crystal & symmetry & functional & remark & theoretical E_gap [eV] \\
\hline
GaBi & C2/m & DFT-HSE06 & - & 0.00 \\
Cr3O8 & Pnnm, #58 & r²SCAN+U & - & 0.36 \\
Zn2FeWO6 & P2_1/c, #14 & DFT-HSE06 & - & 2.10 \\
VAt2Cl & Cmcm, #63 & r²SCAN+rVV10 & - & 0.00 \\
C4H4N6O4 & P21/c & DFT-HSE06 & - & 2.58 \\
Cs2U2O5F2 & C2/m, #12 & DFT-HSE06 & - & 3.21 \\
TbFe3(BO3)4 & P3121 & DFT-HSE06 & 4f levels left out & 3.77 \\
Na2Cu2ThSe4 & C2/m, #12 & DFT-r2SCAN & - & 1.00 \\
Pd5Bi2Sb2 & C2/m, #12 & DFT-HSE06 & - & 0.00 \\
K2Cr2TiSe6 & C2/m, #12 & DFT-HSE06 & - & 1.21 \\
Tl3Mn2ZrSe6 & C2/m, #12 & DFT-HSE06 & - & 0.00 \\
BaCuSi3 & I4mm, #107 & DFT-r2SCAN & - & 0.00 \\